Simulation summary

| formula | space group | case | functional | strain normal to the (0001) plane [%] |
|---|---|---|---|---|
| Ag3Ni2In | P-6m2 | +2% biaxial strain in the (0001) plane | r²SCAN | -1.808 |
| ordered In0.4Al0.6N | R-3m, no. 166 | biaxially strained by +2.4% in the (0001) plane | PBE | -0.772 |
| PtNi3Ga4 | R3 | +1.5% biaxial strain in the (0001) plane | PBE | -1.490 |
| α-quartz SiO2 | - | biaxially strained by +1.5% in the (0001) plane | PBEsol | -0.176 |
| ordered Ta0.5Nb0.5N | P-6, no. 174 | biaxially strained by -0.8% in the (0001) plane | PBEsol | 0.428 |
| Mg3Ag4In | R-3m, no. 166 | biaxially strained by -0.5% in the (0001) plane | r²SCAN | 0.250 |
| ordered In0.5Ga0.5As0.5Sb0.5 | R3m, no. 160 | biaxially strained by +2% in the (0001) plane | LDA | -1.214 |
| WNb2 | P-3m1 | +0.5% biaxial strain in the (0001) plane | PBE | -0.795 |